Calculated properties

r2SCAN run on CrNbO4 [Cmcm], on the lattice of CrVO4 finished: net moment = 0.50 μB/atom